{"formula": "SiC", "sg": "Cm", "xc": "r2SCAN meta-GGA", "electronic density of states near the Fermi level (within about 0.2 eV) [states/eV per atom]": 0.135}
{"formula": "Ca2Cu3Zn", "sg": "P63/mmc, #194", "case": "(10-10) surface plane, 4.6 Å thick film", "xc": "r2SCAN+rVV10", "electronic density of states near the Fermi level (within about 0.2 eV) [states/eV per atom]": 0.582}
{"formula": "Sr2Ni2Sn2N", "sg": "C2/m", "xc": "r2SCAN meta-GGA", "electronic density of states near the Fermi level (within about 0.2 eV) [states/eV per atom]": 0.479}
{"formula": "Au3Ca2Y2", "sg": "R-3m, #166", "case": "(0001) surface plane, 16.3 Å thick film", "xc": "DFT-LDA", "electronic density of states near the Fermi level (within about 0.2 eV) [states/eV per atom]": 0.780}
{"formula": "HfIrCuAl", "sg": "F-43m", "xc": "DFT-LDA", "electronic density of states near the Fermi level (within about 0.2 eV) [states/eV per atom]": 0.610, "average vF [10⁵ m/s]": 4.093}
{"formula": "AgPt4", "sg": "I4/m, #87", "case": "(1 0 0) surface plane, 9.4 Å thick film", "xc": "HISS+SOC", "electronic density of states near the Fermi level (within about 0.2 eV) [states/eV per atom]": 0.719}
{"formula": "BiF2Sr2", "sg": "I4/mmm, #139", "xc": "r2SCAN meta-GGA", "electronic density of states near the Fermi level (within about 0.2 eV) [states/eV per atom]": 0.143}
{"formula": "Ru2AgCu3", "sg": "Amm2", "xc": "HSE06 hybrid DFT", "electronic density of states near the Fermi level (within about 0.2 eV) [states/eV per atom]": 0.675}
{"formula": "FeRh2Ge", "sg": "I4/mmm", "case": "(100) surface, 5.9 Å film", "xc": "DFT (PBEsol)", "electronic density of states near the Fermi level (within about 0.2 eV) [states/eV per atom]": 0.899, "spin polarization ratio near the Fermi energy [%]": -47.61, "largest atomic spin magnetic moment [Bohr magnetons]": 3.257}
{"formula": "AgBaMg", "sg": "I4/mmm, #139", "case": "(1 0 0) surface plane, 4.7 Å thick film", "xc": "r2SCAN meta-GGA", "electronic density of states near the Fermi level (within about 0.2 eV) [states/eV per atom]": 0.709}
{"formula": "rock-salt thorium mononitride", "case": "(0 0 1) surface plane, 10.2 Å thick film", "xc": "r2SCAN meta-GGA", "electronic density of states near the Fermi level (within about 0.2 eV) [states/eV per atom]": 0.429}
{"formula": "HfAgZn", "sg": "I4mm", "xc": "HSE06 hybrid DFT", "electronic density of states near the Fermi level (within about 0.2 eV) [states/eV per atom]": 0.552, "average vF [10⁵ m/s]": 6.037}
{"formula": "GaMgNiRu", "sg": "F-43m, #216", "case": "(1 1 0) surface plane, 4.2 Å thick film", "xc": "r2SCAN meta-GGA", "electronic density of states near the Fermi level (within about 0.2 eV) [states/eV per atom]": 1.169}
{"formula": "Ni3GaTe2", "sg": "P63/mmc", "case": "sheet, 2 layers", "xc": "r2SCAN+D3(BJ)", "electronic density of states near the Fermi level (within about 0.2 eV) [states/eV per atom]": 0.586}
{"formula": "V2W", "sg": "P-3m1, #164", "xc": "v2-sregTM", "electronic density of states near the Fermi level (within about 0.2 eV) [states/eV per atom]": 1.240, "average vF [10⁵ m/s]": 3.295}
{"formula": "Al5Co2NiRu2", "case": "(11-20) thin film, slab thickness of about 8 Å, surface indexed in the ordered cell", "xc": "DFT-LDA", "electronic density of states near the Fermi level (within about 0.2 eV) [states/eV per atom]": 0.726}